Computed values

Crystal  Symmetry  Case  Method  Remark  Result
InGaAlP₃ (indium gallium aluminum phosphide)  P3m1  ε_biax = +2% in the (0001) plane, all other strains zero  PBE  doubtful: it includes the strain energy of another functional's geometry  strain energy E_s -10.52 meV per atom
Mg6CdZnO8  P4/mmm  +1.5% biaxial strain in the (001) plane, other dimensions held  PET-MAD-S 1.6 (machine-learned potential)  -  strain energy E_s 4.944 meV per atom; average in-plane stress (tensile positive) 5.073 GPa
ordered In₀.₇₅Ga₀.₂₅Se₀.₇₅S₀.₂₅  P3m1  under biaxial strain of +1% in the (0001) plane  PBE+D3(BJ)  -  strain energy E_s 1.408 meV per atom; average in-plane stress (tensile positive) 0.836 GPa
Cd4TeSSe2  P3m1  +3% biaxial strain in the (0001) plane, other dimensions held  PET-MAD-S 1.6 (machine-learned potential)  -  strain energy E_s 16.30 meV per atom; average in-plane stress (tensile positive) 2.751 GPa
rhombohedral WS₂  -  under biaxial strain of -3.6% in the (0001) plane  GFN1-xTB (tight binding)  -  strain energy E_s 35.73 meV per atom; average in-plane stress (tensile positive) -10.01 GPa
SrHfBi₂Sb₄ (strontium hafnium bismuth antimonide)  P4/mmm  ε_biax = +3% in the (001) plane, all other strains zero  PBEsol  -  strain energy E_s 16.00 meV per atom; average in-plane stress (tensile positive) 3.047 GPa
Ga₂InBAs₄  Pm  under biaxial strain of +3.6% in the (001) plane  r2SCAN  -  strain energy E_s 27.25 meV per atom; average in-plane stress (tensile positive) 5.258 GPa
ZnGeN₂  P3m1  under biaxial strain of +2.25% in the (0001) plane  PET-OMat-S+D3(BJ) (machine-learned potential)  -  strain energy E_s 12.06 meV per atom; average in-plane stress (tensile positive) 7.022 GPa
NbWO₄ (niobium tungsten oxide)  Cmmm  uniaxially strained by -0.8% along [100]  PBE  -  strain energy E_s 1.331 meV per atom; σ (uniaxial, tension positive) -4.480 GPa
ordered Hf₀.₅Zr₀.₅O₂  P4̄m2  uniaxially strained by -0.8% along [001]  SevenNet-l3i5 (machine-learned potential)  -  strain energy E_s 0.554 meV per atom; σ (uniaxial, tension positive) -1.941 GPa
LiPbAlBi₂ intermetallic  Pmmm  under biaxial strain of +2.4% in the (001) plane  LDA  -  strain energy E_s 3.090 meV per atom; average in-plane stress (tensile positive) 0.544 GPa
PtCo₃Si₄ (platinum cobalt silicide)  Amm2  under biaxial strain of +1% in the (010) plane  MACE-MPA-0 (machine-learned potential)  -  strain energy E_s 1.448 meV per atom; average in-plane stress (tensile positive) 1.943 GPa